Computed values

* orthorhombic SrY2O4(001)/cubic KZnF3(110) heterojunction: r²SCAN+rVV10 with HSE06 band edges valence offset (film less substrate) 1.67 eV, conduction offset (film less substrate) 0.594 eV
* F-43m BeS(110) on Fd-3m Si(111): r²SCAN+rVV10 with HSE06 band edges valence offset (film less substrate) -2.15 eV, conduction offset (film less substrate) 0.808 eV
* Fm-3m CrN(100) on P42/mnm MgF2(101): r²SCAN+rVV10 with HSE06 band edges valence offset (film less substrate) 5.83 eV, conduction offset (film less substrate) -2.19 eV
* cubic SrTiO3(100)/cubic SrSe(100) heterojunction: r²SCAN+rVV10 with HSE06 band edges valence offset (film less substrate) -2.00 eV, conduction offset (film less substrate) -1.61 eV
* tetragonal MgSiAs2(101)/cubic BaSnO3(100) heterojunction, lattice match 3: r²SCAN+rVV10 with HSE06 band edges valence offset (film less substrate) 2.51 eV, conduction offset (film less substrate) 1.68 eV
* I-42d CuGaSe2(110) on Fd-3m Si(110): r²SCAN+rVV10 with HSE06 band edges valence offset (film less substrate) -0.345 eV, conduction offset (film less substrate) -0.0966 eV
* tetragonal Ba2PbO4(001)/cubic Ge(100) heterojunction: r²SCAN+rVV10 with HSE06 band edges valence offset (film less substrate) -2.66 eV, conduction offset (film less substrate) -0.925 eV
* Fd-3m Y2Ti2O7(100) on P4/nmm NaMgAs(001): r²SCAN+rVV10 with HSE06 band edges valence offset (film less substrate) -3.08 eV, conduction offset (film less substrate) -0.336 eV
* rhombohedral BaGeF6(10-10)/tetragonal ZrO2(001) heterojunction: r²SCAN+rVV10 with HSE06 band edges valence offset (film less substrate) -2.41 eV, conduction offset (film less substrate) 0.448 eV
* P-3m1 CaZn2P2(0001) on F-43m AlAs(111)A: r²SCAN+rVV10 with HSE06 band edges valence offset (film less substrate) -0.218 eV, conduction offset (film less substrate) -0.702 eV
* Pnma Sr2Ge(001) on Fm-3m KH(100): r²SCAN+rVV10 with HSE06 band edges valence offset (film less substrate) 3.64 eV, conduction offset (film less substrate) -0.0818 eV
* orthorhombic Ca2SiO4(110)/orthorhombic MgGeN2(100) heterojunction, lattice match 3: r²SCAN+rVV10 with HSE06 band edges valence offset (film less substrate) -1.45 eV, conduction offset (film less substrate) 0.318 eV